Calculated properties

MgAl2O4 spinel [Fd-3m], +1.6% uniaxial strain along [110], other dimensions held by HSE06+BSE => refractive index at 589 nm with excitons 1.782 [observed: unstrained MgAl2O4 (spinel, Fd-3m): refractive index 1.718 (at 589 nm)]
AlB2N3 [P3m1], at 2.5 GPa by HSE06+BSE => refractive index at 589 nm with excitons 2.210